Calculated properties

trigonal NaLuSe2 (#164) was studied in r2SCAN+rVV10, where its density equals 6.04 g/cm³, its energy above competing phases equals 34 meV/atom and its cohesive energy equals 4.68 eV/atom. Within DFT-r2SCAN, Ti3Fe3Si2B (P-62m) is found to have a bulk modulus of 167 GPa.